Task: estimate the DFT-r2SCAN result for the neutral carbon interstitial (Cᵢ) in Ba₅InAl₅ [P6̄m2] (33-atom supercell).
Answer: density of states within about 0.4 eV of the Fermi level 0.613 states/eV per atom